Simulation summary

Q: What does DFT-PBEsol give for Ru/Ni(2 ML)/Cu(100) (single adatom, pseudomorphic film) (remark: the added element's arrangement is assumed)?
A: The energy change on swapping places with a surface atom is -0.518 eV.